gallium substituting for hafnium near the interface of amorphous HfO2 on amorphous InGaZn4O7 (at a depth of 0.4 Å in amorphous HfO2 from interface 2, 7-fold coordinated by O) was studied in r²SCAN (remark: one site in one model; involves a charge at which the stack's own anions bond to each other; the same calculation in HSE06 missed its lab check), where its (+1/-1) charge transition level above the a-InGaZn4O7 VBM equals 0.61 eV. Within r²SCAN, nitrogen substituting for oxygen near the interface of amorphous Al2O3 on amorphous InGaZn4O7 (at a depth of 2.3 Å in amorphous Al2O3 from interface 1, 4-fold coordinated by Al) (remark: one site in one model; one charge is only metastable; the glass itself may hold the carrier; includes a wider rearrangement of the stack; not converged with the cell's size; the same calculation in HSE06 missed its lab check) is found to have a (+5/+4) charge transition level above the a-InGaZn4O7 VBM of -0.46 eV.